{"formula": "A15 Nb3Ge", "sg": "Pm-3n", "case": "Ti substituting for Ge, 1 in 8", "xc": "DFT (PBEsol)", "N(E) within ~0.4 eV of E_F [states/eV per atom]": 1.012}
{"formula": "RuWGe2", "sg": "Fm-3m", "case": "neutral Ru vacancy, cell size N_atoms = 32", "xc": "r2SCAN+SOC", "N(E) within ~0.4 eV of E_F [states/eV per atom]": 0.927}
{"formula": "NbMo2SSe5", "case": "neutral Nb-on-Mo antisite (next to 6 Se) in a sheet, 27-atom cell", "xc": "GFN1-xTB (tight binding)", "N(E) within ~0.4 eV of E_F [states/eV per atom]": 0.635}
{"formula": "Ti2N", "sg": "P-3m1", "xc": "HSE06 hybrid DFT", "N(E) within ~0.4 eV of E_F [states/eV per atom]": 0.594}
{"formula": "VPt3S3Se5", "sg": "Cm", "xc": "r2SCAN meta-GGA", "N(E) within ~0.4 eV of E_F [states/eV per atom]": 0.278, "spin polarization near E_F [%]": 52.77, "largest atomic spin magnetic moment [μB]": 1.403}
{"formula": "SnPt5Sb", "sg": "P4/mmm", "case": "Bi incorporated on the Sb sublattice, 1/4 substitution", "xc": "DFT (PBEsol)", "N(E) within ~0.4 eV of E_F [states/eV per atom]": 0.409}
{"formula": "RhSrGe2Si", "sg": "I4mm", "case": "neutral Ge vacancy, cell size N_atoms = 25", "xc": "r2SCAN meta-GGA", "N(E) within ~0.4 eV of E_F [states/eV per atom]": 0.405}
{"formula": "β-W", "case": "Pb on a lattice site (12-fold site), 1/32 substitution", "xc": "optB86b-vdW", "N(E) within ~0.4 eV of E_F [states/eV per atom]": 0.570}
{"formula": "Ag4Cu", "sg": "I4/mmm", "case": "neutral Ag vacancy (next to 8 Ag and 4 Cu), 25-atom cell", "xc": "HSE06 hybrid DFT", "N(E) within ~0.4 eV of E_F [states/eV per atom]": 0.231}
{"formula": "Ga4CuAg", "sg": "P4/mmm", "xc": "DFT-LDA", "N(E) within ~0.4 eV of E_F [states/eV per atom]": 0.312}
{"formula": "RhIrBa2Sb2F2", "sg": "P-4m2", "xc": "vdW-DF3-opt1", "N(E) within ~0.4 eV of E_F [states/eV per atom]": 0.492}
{"formula": "Zn2Cu2Mg3P4", "sg": "P-3m1", "case": "Au incorporated on the Zn sublattice, 1/8 substitution", "xc": "HISS", "N(E) within ~0.4 eV of E_F [states/eV per atom]": 0.083}
{"formula": "Al3NiIr2Ti3", "sg": "P-62m", "case": "Si incorporated on the Al sublattice, 1/9 substitution", "xc": "r2SCAN+SOC", "N(E) within ~0.4 eV of E_F [states/eV per atom]": 0.359}
{"formula": "Ga3AgAu4Sr2", "sg": "C222", "xc": "HSE03", "N(E) within ~0.4 eV of E_F [states/eV per atom]": 0.380}
{"formula": "Ag3PdHf2", "sg": "P4mm", "case": "neutral Hf vacancy (next to 9 Ag and 1 Pd), cell size N_atoms = 24", "xc": "HSE06 hybrid DFT", "N(E) within ~0.4 eV of E_F [states/eV per atom]": 0.335}
{"formula": "Y8As3PS4", "sg": "R-3m", "xc": "r2SCAN meta-GGA", "N(E) within ~0.4 eV of E_F [states/eV per atom]": 0.313}
{"formula": "Ni4Nb5P4", "sg": "P-1", "case": "As incorporated on the P sublattice, 1/8 substitution", "xc": "r2SCAN meta-GGA", "N(E) within ~0.4 eV of E_F [states/eV per atom]": 0.466}
{"formula": "Al8Cu3Ru", "sg": "Pm-3m", "case": "Si incorporated on the Al sublattice, 1/32 substitution", "xc": "r2SCAN meta-GGA", "N(E) within ~0.4 eV of E_F [states/eV per atom]": 0.368}
{"formula": "Mo3K2As3", "sg": "P-6m2", "xc": "HSE06 hybrid DFT", "N(E) within ~0.4 eV of E_F [states/eV per atom]": 0.302}
{"formula": "Ru2HfGe", "sg": "Fm-3m", "case": "Pb incorporated on the Ge sublattice, 1/8 substitution", "xc": "DFT (PBEsol)", "N(E) within ~0.4 eV of E_F [states/eV per atom]": 0.194}
{"formula": "In8N5As3", "sg": "P3m1", "xc": "DFT-LDA", "N(E) within ~0.4 eV of E_F [states/eV per atom]": 0.110}
{"formula": "Al5Rh2", "sg": "P6_3/mmc", "case": "Pd incorporated on the Al sublattice (next to 8 Al and 4 Rh), 1/20 substitution", "xc": "OFR2", "N(E) within ~0.4 eV of E_F [states/eV per atom]": 0.312}
{"formula": "CuNbSe2", "sg": "P6_3mc", "xc": "r2SCAN meta-GGA", "N(E) within ~0.4 eV of E_F [states/eV per atom]": 0.088}
{"formula": "Cu8Rh", "sg": "I4/mmm", "xc": "DFT (PBEsol)", "N(E) within ~0.4 eV of E_F [states/eV per atom]": 0.478}